fcc elemental tin, -1.2% uniaxial strain along [111]; LDA (remark: doubtful: the k-mesh, or the interpolation on it, may be too coarse); E(ε) − E(0) -0.807 meV atom⁻¹; uniaxial tensile stress (negative in compression) 0.678 GPa
monoclinic Co5Fe7Ni2 (space group P2/m, monoclinic), +2% biaxial strain in the (001) plane, other dimensions held; PET-OMat-S (machine-learned potential); E(ε) − E(0) 10.73 meV atom⁻¹; direction-averaged in-plane stress σip (positive for tension) 7.228 GPa
rhombohedral STeZn2 (space group R3m, rhombohedral), +2.25% uniaxial strain along [0001], other dimensions held; GGA-PBEsol; E(ε) − E(0) 4.251 meV atom⁻¹; uniaxial tensile stress (negative in compression) 2.389 GPa
trigonal AsClTi (space group P3m1, trigonal), +1% biaxial strain in the (0001) plane, other dimensions held; PBE+D3(BJ); E(ε) − E(0) 1.257 meV atom⁻¹; direction-averaged in-plane stress σip (positive for tension) 1.236 GPa